W$_2$ZnCdO$_8$ (P2), (100) in-plane biaxial strain of +1.6%, no out-of-plane cell relaxation | LAK | calculated E$_g$^dir 3.625 eV
AlScO$_3$ (Cm), -2.4% strain along [100], no Poisson relaxation | LDA (remark: doubtful: the differences between the cells may be largely numerical noise or rounding) | CBM effective mass 1.59 mₑ
α-NiS, +1% uniaxial strain parallel to [1-100] | SevenNet-l3i5 (machine-learned potential) | E$_{strain}$ 0.165 meV atom⁻¹ | σ (uniaxial, tension positive) 0.377 GPa
ScPb2TaO6 (Amm2), +2.4% biaxial strain in the (010) plane | PBEsol | lattice parameter a 8.280 angstrom | b-axis length 5.675 angstrom | c-axis length 5.979 angstrom | mass density 8.705 g/cm3 | mean nearest-neighbour (NN) spacing 2.043 angstrom | minimum first-shell distance around Sc 2.003 angstrom